DFT results

r2SCAN+rVV10 predicts that orthorhombic AgTlKCl4 (space group #63) has an interband ε2 (0.5 eV) of 13, an interband ε2 (0.75 eV) of 11, an interband ε2 (1 eV) of 6.3, an interband ε2 (1.25 eV) of 1.9, an interband ε2 (1.5 eV) of 1.4 and an interband ε2 (2 eV) of 1.7. r2SCAN predicts that tetragonal AlPt2Si (space group #99) has an electrons per atom (filled shells, Pt 5d) of 9.0, a band centre from the Fermi level (filled shells, Pt 5d) of -3.95 eV, an electrons per atom (filled shells, Al 3p) of 2.1, a band centre from the Fermi level (filled shells, Al 3p) of -4.62 eV, an electrons per atom (filled shells, Si 3p) of 2.7 and a band centre from the Fermi level (filled shells, Si 3p) of -4.75 eV.